Computed values

1. KTa0.5Nb0.5O3/K0.5Na0.5NbO3 on SrTiO3(001): a dielectric-dependent hybrid + spin-orbit coupling VBO (KTa0.5Nb0.5O3 relative to K0.5Na0.5NbO3) -0.117 eV, theoretical Eg(KTa0.5Nb0.5O3) 3.38 eV, theoretical Eg(K0.5Na0.5NbO3) 3.11 eV
2. GaSb–Cd0.9375Mg0.0625S0.4375Se0.5625 heterointerface on GaSb(110): HSE06 + spin-orbit coupling VBO (GaSb relative to Cd0.9375Mg0.0625S0.4375Se0.5625) 1.65 eV, theoretical Eg(GaSb) 0.593 eV, theoretical Eg(Cd0.9375Mg0.0625S0.4375Se0.5625) 1.60 eV
3. Ge–ZnSTe (37.5% Te) heterointerface on Ge(110): HSE06 + spin-orbit coupling VBO (Ge relative to ZnS0.625Te0.375) 1.13 eV, theoretical Eg(Ge) 0.716 eV, theoretical Eg(ZnS0.625Te0.375) 1.99 eV
4. YLuO3/Ba0.5Sr0.5Hf0.25Ti0.75O3 on YLuO3(001): a dielectric-dependent hybrid + spin-orbit coupling VBO (YLuO3 relative to Ba0.5Sr0.5Hf0.25Ti0.75O3) 0.221 eV, theoretical Eg(YLuO3) 6.36 eV, theoretical Eg(Ba0.5Sr0.5Hf0.25Ti0.75O3) 3.41 eV
5. SrZrO3–BaZrO3 heterointerface on SrZrO3(001): a dielectric-dependent hybrid + spin-orbit coupling VBO (SrZrO3 relative to BaZrO3) -0.119 eV, theoretical Eg(SrZrO3) 5.93 eV, theoretical Eg(BaZrO3) 5.28 eV
6. β-(Al0.375Ga0.625)2O3–β-(Al0.625Ga0.375)2O3 heterointerface on β-(Al0.375Ga0.625)2O3(001): a dielectric-dependent hybrid + spin-orbit coupling (remark: this method failed a lab check: barrier for holes) VBO (β-(Al0.375Ga0.625)2O3 relative to β-(Al0.625Ga0.375)2O3) 0.152 eV
7. β-(Al0.375Ga0.625)2O3–β-Al1.25In0.25Ga0.5O3 heterointerface on β-Al1.5Ga0.5O3(−201): a dielectric-dependent hybrid + spin-orbit coupling (remark: this method failed a lab check: barrier for holes) VBO (β-(Al0.375Ga0.625)2O3 relative to β-Al1.25In0.25Ga0.5O3) -0.105 eV
8. ZnO–MgZnO (25% Mg) heterointerface on GaN(0001): HSE06 + spin-orbit coupling (remark: this method failed a lab check: barrier for holes) VBO (ZnO relative to Mg0.25Zn0.75O) 0.225 eV
9. β-Al0.25In0.25Ga1.5O3/β-Al0.5In0.5GaO3 on β-Al0.25In0.25Ga1.5O3(010): a dielectric-dependent hybrid + spin-orbit coupling (remark: this method failed a lab check: barrier for holes) VBO (β-Al0.25In0.25Ga1.5O3 relative to β-Al0.5In0.5GaO3) -0.179 eV
10. SrZr0.25Ti0.75O3/K0.5Ag0.5NbO3 on SrTiO3(001): a dielectric-dependent hybrid + spin-orbit coupling VBO (SrZr0.25Ti0.75O3 relative to K0.5Ag0.5NbO3) -0.543 eV, theoretical Eg(SrZr0.25Ti0.75O3) 3.74 eV, theoretical Eg(K0.5Ag0.5NbO3) 2.59 eV
11. β-Al0.25In0.25Ga1.5O3–β-Al0.25In0.5Ga1.25O3 heterointerface on β-Al0.25In0.5Ga1.25O3(−201): a dielectric-dependent hybrid + spin-orbit coupling (remark: this method failed a lab check: barrier for holes) VBO (β-Al0.25In0.25Ga1.5O3 relative to β-Al0.25In0.5Ga1.25O3) -0.186 eV
12. β-Al0.75In0.25GaO3/β-Al0.25Ga1.75O3 on β-Al0.25Ga1.75O3(010): a dielectric-dependent hybrid + spin-orbit coupling (remark: this method failed a lab check: barrier for holes) VBO (β-Al0.75In0.25GaO3 relative to β-Al0.25Ga1.75O3) -0.0239 eV